Calculated properties

r²SCAN run on monoclinic HfO2 [P21/c], Se on O's site, on the O site with 4 Hf neighbours at a mean 2.20 Å, net spin 1 μB at charge +5 and 0 μB at charge +4 (remark: it has rearranged away from the named sites; one charge is never the lowest (negative U); an unsure charge correction; one charge would lose its carrier to a band; the host also self-traps holes; such barriers missed their lab check, and real ones can be far lower) finished: ΔEb for hole capture, q = +4 (classical, from potential energy curves along the configuration coordinate) = 0.52 eV
HISS run on β-silicon nitride, As(N), N site with 3 Si ligands, mean bond length 1.73 Å, net spin moment 1 μB when the charge is +1 and 0 μB when it is 0, metastable geometry at charge 0 (remark: one charge is never the lowest (negative U); such barriers missed their lab check, and real ones can be far lower) finished: electron capture barrier Eb (classical, CCD, initial charge state q = +1) = 2.45 eV, ΔEb for hole capture, q = 0 (classical, from potential energy curves along the configuration coordinate) = 1.58 eV, Marcus-theory energy barrier to hole capture, initial charge 0 = 1.26 eV